First-principles data

We ran r2SCAN meta-GGA on monoclinic Mg$_8$RuGa$_2$ (space group C2/m, monoclinic) and found that its average Mg Bader charge is 1.42 e, its average Ru Bader charge is -5.43 e and its average Ga Bader charge is -2.97 e.